DFT results

Task: estimate the r2SCAN+SOC result for Cd substituting for Ag (4-fold site) in Sr2Ag3ZnAl4 (C222) (1 in 9).
Answer: N(E) within ~0.4 eV of EF 0.427 states/eV per atom

Task: estimate the r2SCAN+D3(BJ) result for Cl replacing Se (site 1 of 4) in tantalum diselenide (#187) (1 in 24).
Answer: N(E) within ~0.4 eV of EF 0.619 states/eV per atom

Task: estimate the r2SCAN+rVV10+SOC result for the (100) surface of TaNbIn (I4mm) (6.9 Å film).
Answer: N(E) within ~0.2 eV of EF 1.010 states/eV per atom

Q: What does r²SCAN give for neutral Ca on the Co site in double perovskite Ca2CoTeO6 (40-atom cell, from the pure elements) (remark: doubtful: the cell isn't fully relaxed)?
A: The defect formation enthalpy ΔHf is -4.2 eV.

Task: estimate the r²SCAN result for the (100) surface of LaPtGe3 (P2/m) (17.0 Å film).
Answer: mean distance to the closest neighbouring atom 2.591 Å, slab thickness between the outermost nuclei 17.49 Å and shortest interatomic distance 2.368 Å

Task: estimate the PBEsol result for a neutral Ag vacancy (next to 9 Ag and 3 Cu) in Ag2CuAl2 (R3m) (35-atom cell, from the pure elements).
Answer: defect formation enthalpy ΔHf 1.1 eV

Q: What does rev-vdW-DF2 give for the (100) surface of In2AlN2As (Imm2) (9.2 Å film)?
A: The computed bandgap energy is 0.5 eV.

Q: What does PBEsol give for a (100)-oriented YTiIr2Al surface (#119) (6.0 Å film)?
A: The workfunction is 3.9 eV.

Task: estimate the HSE06 result for a neutral O interstitial in Co5Ge (#65) (36-atom cell, Co-rich) (remark: doubtful: it includes the strain energy of another functional's geometry).
Answer: defect formation enthalpy ΔHf 0.8 eV

Task: estimate the TM result for Pd replacing Pt in Pt3Bi2Se2 (#199) (1 in 12) (remark: doubtful: it includes the strain energy of another functional's geometry).
Answer: substitutional energy -0.3 eV

Q: What does r²SCAN give for a neutral B vacancy in SrB2NbO6 (R-3) (30-atom cell)?
A: The mean radial shift ⟨Δr⟩ of the defect's first neighbours (negative if inward) is 0.364 Å and the displacement d_max of the most displaced host atom is 0.391 Å.

Q: What does HSE06 give for S replacing Te (site 3 of 3) in Y8Sb3Te4 (#12) (1 in 8)?
A: The substitutional energy is -1.1 eV.

Task: estimate the r²SCAN result for P replacing S (site 2 of 2) in Cd5OS4 (#119) (1 in 12).
Answer: substitutional energy 2.6 eV

Q: What does PBEsol give for the (101) surface of RhCo2Ni2Al5 (P4/mmm) (11.2 Å film)?
A: The computed bandgap energy is 0.0 eV.

Task: estimate the r²SCAN result for a (10-10)-oriented film of Hf3RhPd2Al3 (about 12 Å thick (on the ordered crystal's own axes), with Pt for the outermost Pd).
Answer: N(E) within ~0.2 eV of EF 0.632 states/eV per atom

Task: estimate the r2SCAN+D3(BJ) result for AgInP2Se6 (#163).
Answer: heat of formation -0.3 eV per atom

Q: What does mBEEF give for Cd substituting for Al (5-fold site) in Al2SiO5 (Pnnm) (1 in 8)?
A: The computed widest DOS gap near the Fermi level EF is 4.572 eV and the computed energy of the lowest unoccupied state relative to the highest occupied state is 0.428 eV.
Measurements on undoped Al2SiO5 (andalusite, Pnnm) find a band gap of 9.2 eV (300 K, normal-incidence specular reflectance).

Task: estimate the r2SCAN+D3(BJ)-ATM result for ZrNbNO3 (#4).
Answer: computed widest DOS gap near the Fermi level EF 2.910 eV and computed energy of the lowest unoccupied state relative to the highest occupied state 2.910 eV

Q: What does vdW-DF2 give for AgCu9 (#123)?
A: The N(E) within ~0.2 eV of EF is 0.289 states/eV per atom.

Task: estimate the r²SCAN result for Bi substituting for Sc in ScTe (P63/mmc) (1 in 16).
Answer: substitutional energy 3.8 eV

Task: estimate the HSE06 result for a (100)-oriented Ga2AlAs3 surface (#5) (6.0 Å film).
Answer: surface energy 0.8 J/m2

Q: What does r²SCAN give for Hf2Zr3C2N3 (R3m)?
A: The unit cell dimension a is 3.263 Å and the c is 39.98 Å.

Task: estimate the HSE06 result for a neutral P vacancy (site 2 of 2) in ordered InP0.5As0.5 (#9) (32-atom cell, from the pure elements) (remark: doubtful: it includes the strain energy of another functional's geometry).
Answer: defect formation enthalpy ΔHf 2.9 eV

Q: What does HSE06 give for a (11-20)-oriented KLi2AsBr6 surface (#148) (13.4 Å film)?
A: The computed bandgap energy is 3.6 eV.

Task: estimate the optB88-vdW result for a neutral Al vacancy (site 2 of 2) in PdAl3 (#62) (32-atom cell).
Answer: N(E) within ~0.4 eV of EF 0.309 states/eV per atom

Task: estimate the HSE12s result for the (101) surface of Ta2Mo3 (P4/mmm) (12.5 Å film).
Answer: N(E) within ~0.2 eV of EF 0.622 states/eV per atom

Q: What does r2SCAN+D3(BJ)-ATM give for a (110)-oriented Mg2RhAu surface (#123) (13.7 Å film)?
A: The workfunction is 4.4 eV.

Task: estimate the rVV10 result for CoTeBr (#160).
Answer: bulk elastic modulus 36 GPa

Task: estimate the PBEsol result for Mg4Zr4Cu3AgIn4 (#215).
Answer: computed bandgap energy 0.0 eV

Task: estimate the r²SCAN result for Cl replacing Se (site 4 of 4) in KLaGeSe4 (#4) (1 in 16).
Answer: unit cell dimension a 7.009 Å, lattice parameter b 7.144 Å, c 9.033 Å, average nearest-neighbor distance at the doped site 2.843 Å and per-atom volume change ΔV/V0 0.642 %

Task: estimate the HSE12 result for Ni replacing Ti in spinel MgTi2O4 (25% Ni).
Answer: N(E) within ~0.4 eV of EF 0.067 states/eV per atom, electron spin polarization in an energy window around EF 100 %, total spin magnetic moment of the cell 4 μ_B and largest atomic spin magnetic moment 1.756 μ_B

Q: What does r2SCAN+D3(BJ)-ATM give for a neutral O vacancy in KAs4O6Br (#191) (36-atom cell, from the pure elements) (remark: doubtful: it includes the strain energy of another functional's geometry)?
A: The defect formation enthalpy ΔHf is 3.7 eV.